crystal; symmetry; functional; result
Ba4LaRu3O12; C2/m; r²SCAN; largest sphere-integrated spin magnetic moment 1.31 μ_B
NbAuZnGa; Pmmm; r²SCAN; "mean atoms-in-molecules (AIM) basin volume for Nb 15.0 Å³; mean atoms-in-molecules (AIM) basin volume for Au 21.0 Å³; mean atoms-in-molecules (AIM) basin volume for Zn 13.1 Å³; mean atoms-in-molecules (AIM) basin volume for Ga 15.0 Å³"